{"formula": "InGaZnO4 (amorphous, low density, 4.75 g/cm³)", "case": "O atom (bonded to 2 In and 1 Zn; 2.85 Å from the defect) at interstitial H (charge +1; as a hydroxyl; nearest metals Ga at 2.6 Å, In at 2.8 Å, Ga at 2.9 Å, Zn at 3.0 Å and Zn at 3.4 Å)", "xc": "LAK on r²SCAN geometries", "remark": "such values missed their lab check; a learned potential made the glass; the sign means little, as η is near 1", "C_Q (e²qQ/h) of ¹⁷O [MHz]": -5.11}